Calculated properties

Compound	Space group	Theory	Result
rhombohedral Pt₃GaB	R32	r²SCAN	ρλ figure of merit along the worst transport axis 31.4 ×10⁻¹⁶ Ω m²
Pd2Au3Bi2	P-1	r²SCAN	zz component of the Pd electric-field-gradient tensor in its principal axis system -3.21 ×10²¹ V/m²; (Vxx − Vyy)/Vzz at the Pd site 0.72; Pd quadrupolar coupling magnitude 51.3 MHz; position of the highest-frequency peak in the palladium NQR spectrum 14.2 MHz; zz component of the Bi electric-field-gradient tensor in its principal axis system 17.3 ×10²¹ V/m²; (Vxx − Vyy)/Vzz at the Bi site 0.82